1. orthorhombic HfTi3CN [Amm2, No. 38]: LDA DOS within ~0.2 eV of E_F 0.592 states/eV per atom
2. AlB2 [P6/mmm]: HSE06 DOS within ~0.2 eV of E_F 0.108 states/eV per atom
3. rhombohedral KSmSe2 [R-3m, No. 166], pressurized to 1 GPa: PBEsol+SOC DOS within ~0.2 eV of E_F 2.059 states/eV per atom, maximum spin magnetic moment on a single atom 5.148 μ_B, magnitude of the largest atomic orbital magnetic moment 1.980 μ_B
4. monoclinic Ta2W2Ti [C2/m, No. 12]: HSE06 DOS within ~0.2 eV of E_F 0.730 states/eV per atom